Relaxed structures from a DFT study of interstitial O at the C core of the 90° Shockley partial in SiC (F-43m)

They can include metastable forms and reference structures, such as a clean host or a free molecule. Learned potentials proposed many of the starting structures, and made any amorphous part.

The defect in the dipole's cell (C288OSi288), relaxed in r2SCAN:
577
Lattice="15.0888 -15.1411 0.0158 16.9147 15.1411 -0.0209 0 0 12.3218" pbc="T T T"
C 15.708 -12.925 0.022
Si 17.458 -12.285 0.019
C 12.053 -10.413 0.023
C 17.394 -10.399 0.012
Si 13.837 -9.776 0.019
C 8.445 -7.883 0.027
C 13.823 -7.881 0.012
Si 15.608 -7.253 0.008
Si 10.241 -7.238 0.011
C 15.643 -5.363 0.005
Si 22.681 -4.81 0.007
Si 6.6 -4.694 0.017
Si 12.09 -4.713 0.004
C 22.712 -2.938 -0.001
C 6.523 -2.803 0.011
C 12.194 -2.822 0.001
Si 2.871 -2.195 0.018
Si 14.033 -2.196 0.001
C 2.611 -0.308 0.042
C 14.295 -0.313 0.001
Si 0.806 0.323 0.018
Si 6.051 0.36 0.022
C 27.265 2.149 0.032
Si 29.042 2.832 0.014
Si 12.825 2.898 -0.004
C 18.155 4.734 -0.003
C 23.554 4.678 0.032
C 12.868 4.763 0
Si 25.356 5.326 0.021
Si 14.63 5.377 -0.003
Si 19.952 5.353 0.004
C 9.337 7.234 -0.011
C 14.635 7.254 -0.001
C 19.967 7.253 0.003
Si 11.101 7.843 0.008
Si 16.399 7.888 -0.003
Si 21.756 7.887 0.011
C 11.075 9.704 0.029
C 16.359 9.777 -0.006
C 21.73 9.789 0.001
Si 18.125 10.41 -0.005
C 18.026 12.3 -0.008
Si 24.461 -2.375 0.112
Si 10.914 0.5 0.137
Si 23.549 2.749 0.064
C 24.939 -0.58 0.421
C 26.4 -0.63 0.991
Si 8.815 0.504 1.167
C 20.03 -10.37 1.532
C 16.492 -7.883 1.548
C 21.772 -7.89 1.533
Si 18.262 -7.251 1.543
Si 23.541 -7.304 1.542
C 23.529 -5.461 1.545
C 18.29 -5.37 1.54
C 12.967 -5.348 1.55
Si 20.064 -4.757 1.539
Si 9.367 -4.659 1.513
Si 14.773 -4.726 1.546
C 20.146 -2.873 1.532
C 14.879 -2.834 1.546
C 9.409 -2.731 1.451
Si 26.927 -2.398 1.466
Si 21.921 -2.277 1.54
Si 16.697 -2.203 1.535
Si 11.338 -2.15 1.527
C 22.188 -0.389 1.481
C 16.939 -0.317 1.521
Si 18.768 0.309 1.492
Si 30.157 0.327 1.529
C 3.261 2.228 1.541
C 13.649 2.22 1.537
C 18.964 2.198 1.523
C 8.45 2.317 1.466
Si 20.801 2.8 1.529
Si 4.983 2.902 1.52
Si 10.201 2.945 1.523
Si 15.427 2.85 1.536
C 15.496 4.737 1.537
C 20.85 4.707 1.541
C 10.22 4.793 1.534
Si 6.696 5.397 1.506
Si 11.989 5.38 1.538
Si 17.276 5.369 1.537
C 11.987 7.243 1.547
C 17.29 7.261 1.537
Si 13.745 7.874 1.54
Si 19.071 7.891 1.54
C 13.708 9.753 1.537
C 19.039 9.788 1.537
Si 15.456 10.4 1.534
Si 20.819 10.431 1.539
C 15.359 12.29 1.526
Si 17.101 12.935 1.528
C 16.873 14.827 1.532
C 13.052 -12.921 1.569
Si 14.818 -12.289 1.563
C 14.742 -10.4 1.558
Si 11.136 -9.796 1.566
Si 16.509 -9.769 1.552
C 11.132 -7.88 1.555
Si 7.546 -7.23 1.567
Si 12.932 -7.248 1.554
C 7.55 -5.296 1.553
Si 25.275 -4.852 1.606
C 3.822 -2.812 1.561
Si 5.608 -2.144 1.573
C 5.335 -0.257 1.619
C 11.757 -0.299 1.588
Si 3.479 0.343 1.571
Si 13.501 0.329 1.556
C 24.393 2.096 1.648
Si 26.282 2.71 1.596
C 26.254 4.66 1.559
Si 22.659 5.325 1.57
C 22.669 7.251 1.553
C 25.223 -3.017 1.677
Si 23.972 0.206 1.851
O 26.269 -0.03 2.271
C 9.092 -0.276 2.895
Si 8.601 -2.102 3.024
C 19.554 -0.336 3.049
Si 21.357 0.263 3.006
Si 7.579 2.946 3.015
C 7.581 4.8 3.041
C 15.717 -12.922 3.102
Si 17.468 -12.284 3.1
C 12.071 -10.386 3.105
C 17.398 -10.4 3.092
Si 13.849 -9.762 3.098
Si 19.152 -9.76 3.083
C 8.444 -7.881 3.105
C 13.831 -7.873 3.093
C 19.132 -7.888 3.082
Si 20.896 -7.276 3.076
Si 10.238 -7.225 3.092
Si 15.613 -7.248 3.088
C 15.648 -5.36 3.084
C 20.903 -5.418 3.078
C 10.257 -5.298 3.076
Si 22.668 -4.847 3.081
Si 12.081 -4.7 3.089
Si 17.433 -4.732 3.08
Si 6.652 -4.636 3.098
C 22.676 -3.021 3.077
C 27.821 -2.861 3.066
C 12.164 -2.802 3.096
C 17.536 -2.846 3.076
C 6.645 -2.668 3.096
Si 2.864 -2.197 3.094
Si 14.024 -2.189 3.088
Si 19.327 -2.223 3.069
C 2.621 -0.305 3.095
C 14.297 -0.306 3.108
C 29.295 -0.31 3.059
Si 0.821 0.328 3.081
Si 10.865 0.347 3.09
Si 16.106 0.325 3.079
C 11.016 2.237 3.058
C 16.287 2.213 3.072
C 21.666 2.154 3.091
C 5.823 2.351 3.072
Si 18.089 2.841 3.067
Si 12.791 2.855 3.072
Si 29.069 2.873 3.097
C 12.847 4.736 3.077
C 18.161 4.736 3.073
C 23.553 4.676 3.132
Si 25.357 5.33 3.1
Si 9.344 5.398 3.069
Si 14.619 5.364 3.076
Si 19.959 5.357 3.08
C 14.628 7.247 3.077
C 9.338 7.251 3.075
C 19.978 7.265 3.079
Si 11.106 7.849 3.092
Si 16.395 7.885 3.076
Si 21.772 7.905 3.087
C 11.086 9.704 3.113
C 16.356 9.774 3.073
C 21.762 9.83 3.079
Si 12.815 10.376 3.076
Si 18.121 10.409 3.074
C 18.02 12.299 3.068
Si 14.452 12.931 3.057
Si 24.358 -2.345 3.248
Si 6.014 0.5 3.22
C 27.302 2.246 3.15
Si 23.543 2.745 3.18
Si 27.526 0.395 3.265
C 23.854 -0.509 3.734
Si 8.107 0.51 4.253
C 22.315 -0.504 4.398
Si 14.823 -12.29 4.647
C 14.743 -10.4 4.639
C 20.032 -10.363 4.632
Si 11.157 -9.763 4.646
Si 16.511 -9.768 4.634
C 11.143 -7.86 4.633
C 16.492 -7.883 4.629
C 21.78 -7.88 4.617
Si 18.262 -7.253 4.622
Si 23.549 -7.282 4.63
Si 7.544 -7.228 4.644
Si 12.939 -7.239 4.631
C 18.288 -5.374 4.621
C 23.547 -5.426 4.634
C 7.549 -5.298 4.638
C 12.973 -5.345 4.625
Si 20.062 -4.766 4.617
Si 9.364 -4.659 4.628
Si 14.776 -4.725 4.624
C 20.136 -2.893 4.613
C 3.805 -2.831 4.628
C 14.885 -2.838 4.621
C 9.402 -2.732 4.622
Si 21.909 -2.328 4.6
Si 16.698 -2.202 4.615
Si 26.967 -2.247 4.636
Si 5.574 -2.144 4.633
C 16.939 -0.317 4.614
Si 13.437 0.341 4.644
Si 18.743 0.315 4.592
Si 30.185 0.325 4.616
C 3.256 2.23 4.63
C 13.637 2.222 4.616
C 18.951 2.205 4.61
C 8.439 2.32 4.55
Si 15.424 2.847 4.611
Si 20.78 2.819 4.613
Si 4.981 2.91 4.624
Si 10.196 2.901 4.596
C 15.494 4.736 4.614
C 20.842 4.72 4.624
C 26.283 4.736 4.648
C 10.217 4.766 4.604
Si 22.651 5.34 4.649
Si 6.701 5.4 4.592
Si 11.985 5.371 4.619
Si 17.276 5.366 4.614
C 11.987 7.237 4.628
C 17.289 7.257 4.615
C 22.666 7.26 4.633
Si 13.745 7.874 4.615
Si 19.07 7.887 4.618
C 13.71 9.755 4.611
C 19.035 9.781 4.614
Si 15.458 10.402 4.611
Si 20.814 10.422 4.617
C 15.361 12.295 4.601
Si 17.108 12.934 4.607
C 16.902 14.829 4.604
C 13.057 -12.922 4.655
Si 25.303 -4.818 4.67
C 25.286 -2.96 4.723
Si 11.295 -2.151 4.651
C 26.787 -0.358 4.707
C 5.163 -0.282 4.687
C 11.576 -0.268 4.693
Si 3.419 0.336 4.654
C 24.577 2.148 4.746
Si 26.353 2.843 4.687
Si 25.007 0.264 4.97
C 7.825 -0.284 5.963
Si 21.507 0.259 6.03
Si 19.334 -2.22 6.143
Si 8.319 -2.136 6.096
C 19.628 -0.337 6.091
Si 16.094 0.324 6.146
C 21.693 2.159 6.13
C 5.875 2.256 6.149
Si 18.082 2.843 6.148
Si 7.589 2.933 6.103
C 7.58 4.789 6.126
Si 9.346 5.386 6.143
C 18.029 12.3 6.15
C 15.718 -12.923 6.188
Si 17.465 -12.282 6.183
C 12.06 -10.402 6.187
C 17.399 -10.395 6.174
Si 13.843 -9.77 6.181
Si 19.152 -9.742 6.165
C 8.442 -7.87 6.189
C 13.826 -7.876 6.174
C 19.139 -7.869 6.163
Si 20.908 -7.255 6.158
Si 10.241 -7.232 6.174
Si 15.611 -7.25 6.169
C 15.645 -5.36 6.166
C 20.928 -5.382 6.16
C 10.271 -5.322 6.157
Si 22.701 -4.788 6.173
Si 6.6 -4.693 6.177
Si 12.09 -4.71 6.165
Si 17.432 -4.732 6.16
C 22.754 -2.903 6.172
C 27.849 -2.913 6.162
C 6.523 -2.802 6.171
C 12.194 -2.82 6.162
C 17.536 -2.844 6.156
Si 2.874 -2.195 6.178
Si 14.033 -2.195 6.161
C 2.621 -0.308 6.204
C 14.294 -0.312 6.16
C 29.382 -0.33 6.165
Si 0.823 0.325 6.183
Si 27.589 0.28 6.193
Si 6.051 0.361 6.182
C 16.279 2.212 6.152
C 27.281 2.177 6.216
C 11.073 2.346 6.151
Si 23.548 2.761 6.225
Si 29.054 2.845 6.185
Si 12.826 2.898 6.156
C 18.155 4.734 6.156
C 23.551 4.688 6.193
C 12.868 4.764 6.159
Si 25.35 5.347 6.182
Si 14.63 5.379 6.155
Si 19.952 5.355 6.162
C 9.341 7.24 6.15
C 14.635 7.258 6.155
C 19.967 7.254 6.162
Si 11.105 7.852 6.17
Si 16.4 7.889 6.155
Si 21.756 7.889 6.17
C 11.083 9.715 6.193
C 16.361 9.777 6.151
C 21.73 9.791 6.16
Si 12.827 10.359 6.157
Si 18.126 10.41 6.154
Si 14.473 12.913 6.153
Si 24.522 -2.322 6.318
Si 10.915 0.501 6.298
C 25.051 -0.501 6.779
Si 8.814 0.504 7.328
C 26.575 -0.496 7.526
C 9.409 -2.73 7.613
C 22.154 -0.382 7.628
Si 18.759 0.311 7.65
C 8.45 2.318 7.627
C 13.062 -12.93 7.733
Si 14.821 -12.29 7.728
C 14.742 -10.402 7.719
C 20.033 -10.368 7.693
Si 11.132 -9.796 7.727
Si 16.509 -9.769 7.714
C 11.13 -7.88 7.717
C 16.492 -7.883 7.709
C 21.776 -7.885 7.694
Si 18.262 -7.25 7.704
Si 23.546 -7.298 7.703
Si 7.543 -7.225 7.729
Si 12.93 -7.249 7.714
C 23.541 -5.452 7.708
C 18.29 -5.369 7.7
C 7.548 -5.293 7.715
C 12.966 -5.349 7.711
Si 20.065 -4.755 7.699
Si 9.366 -4.657 7.675
Si 14.771 -4.727 7.707
C 20.144 -2.871 7.69
C 3.823 -2.813 7.722
C 14.877 -2.835 7.706
Si 21.917 -2.274 7.697
Si 26.962 -2.332 7.711
Si 16.694 -2.203 7.694
Si 5.609 -2.144 7.734
Si 11.338 -2.149 7.688
C 11.757 -0.299 7.749
C 16.934 -0.317 7.681
Si 3.484 0.343 7.735
Si 13.501 0.329 7.716
Si 30.194 0.316 7.701
C 3.264 2.229 7.704
C 13.649 2.22 7.697
C 18.961 2.2 7.682
Si 26.268 2.741 7.739
Si 15.427 2.85 7.695
Si 20.796 2.804 7.688
Si 4.985 2.903 7.683
Si 10.201 2.945 7.683
C 15.497 4.737 7.695
C 20.847 4.71 7.702
C 26.243 4.678 7.717
C 10.221 4.793 7.694
Si 22.654 5.332 7.73
Si 6.698 5.399 7.667
Si 11.99 5.378 7.698
Si 17.276 5.368 7.696
C 11.99 7.24 7.706
C 17.291 7.26 7.696
C 22.667 7.255 7.714
Si 13.748 7.87 7.698
Si 19.071 7.891 7.7
C 13.715 9.746 7.697
C 19.04 9.788 7.697
Si 15.463 10.394 7.694
Si 20.82 10.431 7.7
C 15.374 12.28 7.688
Si 17.112 12.93 7.692
C 16.9 14.823 7.697
Si 25.291 -4.846 7.771
C 5.338 -0.257 7.78
C 24.381 2.111 7.816
C 25.263 -3.006 7.855
Si 23.898 0.231 8.01
C 9.092 -0.276 9.056
Si 27.396 0.265 9.117
Si 19.15 -9.762 9.244
C 19.13 -7.891 9.242
Si 15.607 -7.255 9.248
Si 20.894 -7.279 9.237
C 15.643 -5.365 9.244
C 20.899 -5.422 9.238
C 10.256 -5.299 9.237
Si 22.664 -4.854 9.24
Si 17.428 -4.736 9.24
C 22.666 -3.029 9.23
C 27.849 -2.915 9.246
C 17.529 -2.848 9.234
Si 14.024 -2.19 9.249
Si 19.318 -2.225 9.227
Si 8.6 -2.102 9.186
C 19.54 -0.337 9.208
C 29.28 -0.337 9.186
Si 0.827 0.324 9.248
Si 16.105 0.324 9.242
Si 21.333 0.265 9.165
C 11.016 2.236 9.218
C 16.286 2.212 9.234
C 27.244 2.166 9.246
C 5.824 2.349 9.234
Si 18.088 2.84 9.229
Si 29.033 2.823 9.241
Si 7.58 2.944 9.177
Si 12.791 2.853 9.232
C 12.847 4.733 9.238
C 18.16 4.735 9.235
C 7.58 4.798 9.201
Si 9.343 5.394 9.23
Si 14.62 5.359 9.235
Si 19.958 5.357 9.242
C 9.338 7.246 9.235
C 14.631 7.239 9.235
C 19.977 7.265 9.241
Si 16.396 7.88 9.237
Si 21.771 7.906 9.25
C 16.36 9.769 9.234
C 21.761 9.83 9.241
Si 12.827 10.348 9.241
Si 18.124 10.406 9.236
C 18.026 12.295 9.232
Si 14.463 12.914 9.217
C 15.718 -12.925 9.266
Si 17.467 -12.286 9.263
C 12.051 -10.419 9.263
C 17.396 -10.403 9.253
Si 13.835 -9.78 9.258
C 8.441 -7.88 9.267
C 13.823 -7.885 9.252
Si 10.236 -7.227 9.253
Si 12.08 -4.701 9.251
Si 6.651 -4.635 9.261
C 12.164 -2.804 9.258
C 6.644 -2.668 9.259
Si 2.867 -2.198 9.257
C 2.626 -0.307 9.26
C 14.297 -0.307 9.269
Si 10.865 0.347 9.251
C 21.656 2.154 9.251
Si 23.528 2.76 9.341
C 23.545 4.685 9.292
Si 25.35 5.333 9.261
Si 11.107 7.839 9.252
C 11.091 9.688 9.273
Si 24.346 -2.358 9.394
Si 6.014 0.499 9.383
C 23.824 -0.524 9.819
Si 8.107 0.508 10.415
C 22.3 -0.515 10.543
C 26.712 -0.391 10.656
Si 30.147 0.307 10.748
C 8.439 2.318 10.711
C 13.036 -12.939 10.804
Si 14.808 -12.3 10.802
C 14.734 -10.409 10.799
C 20.029 -10.367 10.793
Si 11.148 -9.78 10.803
Si 16.503 -9.775 10.793
C 11.139 -7.872 10.792
C 16.486 -7.889 10.789
C 21.775 -7.887 10.777
Si 18.256 -7.258 10.782
Si 23.544 -7.293 10.79
Si 7.544 -7.231 10.807
Si 12.935 -7.247 10.791
C 12.97 -5.351 10.786
C 18.281 -5.379 10.78
C 23.537 -5.441 10.792
C 7.548 -5.3 10.801
Si 20.053 -4.773 10.775
Si 25.294 -4.843 10.822
Si 9.364 -4.661 10.789
Si 14.774 -4.729 10.785
C 20.123 -2.898 10.768
C 3.805 -2.832 10.791
C 14.884 -2.84 10.783
C 9.402 -2.733 10.784
Si 21.892 -2.342 10.75
Si 26.946 -2.288 10.76
Si 11.295 -2.152 10.813
Si 16.697 -2.204 10.777
Si 5.574 -2.145 10.796
C 16.94 -0.319 10.777
Si 3.418 0.334 10.818
Si 13.437 0.34 10.806
Si 18.744 0.313 10.758
C 3.255 2.228 10.792
C 13.637 2.221 10.778
C 18.95 2.204 10.773
Si 15.424 2.846 10.773
Si 20.777 2.816 10.779
Si 26.331 2.803 10.815
Si 4.98 2.907 10.786
Si 10.195 2.898 10.757
C 15.494 4.734 10.777
C 20.841 4.718 10.787
C 26.279 4.709 10.797
C 10.216 4.763 10.765
Si 22.649 5.34 10.814
Si 6.698 5.395 10.753
Si 11.984 5.365 10.78
Si 17.275 5.364 10.776
C 11.987 7.229 10.789
C 17.289 7.256 10.778
C 22.664 7.259 10.796
Si 13.749 7.856 10.776
Si 19.069 7.886 10.781
C 13.719 9.725 10.77
C 19.035 9.78 10.777
Si 15.46 10.393 10.771
Si 20.814 10.421 10.78
C 15.367 12.284 10.763
Si 17.107 12.931 10.768
C 16.884 14.824 10.76
C 25.264 -2.996 10.865
C 5.162 -0.283 10.85
C 11.576 -0.269 10.854
C 24.55 2.135 10.888
Si 24.943 0.241 11.03
C 7.825 -0.285 12.125
Si 21.525 0.251 12.203
Si 27.545 0.271 12.161
Si 19.147 -9.747 12.325
C 19.132 -7.875 12.323
Si 20.9 -7.265 12.318
C 20.913 -5.396 12.319
C 10.271 -5.326 12.317
Si 17.431 -4.735 12.322
C 27.848 -2.954 12.28
C 17.536 -2.846 12.317
Si 19.336 -2.223 12.305
Si 8.318 -2.137 12.258
C 19.639 -0.341 12.256
C 29.334 -0.342 12.306
Si 16.095 0.323 12.309
C 16.279 2.212 12.315
C 21.695 2.152 12.294
C 5.874 2.254 12.31
C 11.072 2.345 12.312
Si 18.082 2.842 12.312
Si 7.588 2.931 12.264
C 7.578 4.785 12.287
Si 9.344 5.381 12.304
Si 12.827 10.331 12.301
Si 14.459 12.902 12.3
